Q: What does r2SCAN+D4 give for ordered In0.25Ga0.25Al0.5Sb (I-4, tetragonal)?
A: The calculated smallest direct gap is 1.004 eV.

Task: estimate the LDA result for BeH2 (I-42d, tetragonal) (-1.2% uniaxial strain along [100]).
Answer: calculated smallest direct gap 5.464 eV

Task: estimate the HSE06 result for O2SSeSnSr2 (Cm, monoclinic) (+1% biaxial strain in the (100) plane).
Answer: calculated smallest direct gap 3.047 eV

Task: estimate the HSE06 result for ordered In0.25Al0.75P0.75As0.25 (Amm2, orthorhombic) (at 2 GPa).
Answer: calculated smallest direct gap 1.751 eV

Q: What does DSH give for ordered Cd0.5Zn0.5Se0.25S0.75 (C2, monoclinic)?
A: The calculated smallest direct gap is 2.867 eV.

Q: What does PBEsol give for KNbO3 (Amm2) (+2.25% shear strain between [001] and [100])?
A: The calculated smallest direct gap is 2.898 eV.

Task: estimate the HSE06 result for B3Ca4LaO10 (Cm, monoclinic) (at 7.5 GPa).
Answer: calculated smallest direct gap 6.408 eV

Q: What does DD-RSH-CAM give for SrMgO2 (P4/nmm) (on the lattice of BaMgO2)?
A: The calculated smallest direct gap is 5.815 eV.

Task: estimate the DD-RSH-CAM result for KLiO (Cmce, orthorhombic) (+1.5% shear strain between [100] and [010]).
Answer: calculated smallest direct gap 6.240 eV

Q: What does HSE06 give for BeSe2Zn (P3m1, trigonal) (-4.5% uniaxial strain along [0001], other dimensions held)?
A: The calculated smallest direct gap is 3.714 eV.

Task: estimate the r2SCAN result for N2W (P-6m2, hexagonal) (-1.2% biaxial strain in the (10-10) plane).
Answer: calculated smallest direct gap 1.673 eV

Task: estimate the HSE06 result for AlIn2N3 (P-3m1, trigonal) (+1.6% biaxial strain in the (0001) plane).
Answer: calculated smallest direct gap 2.153 eV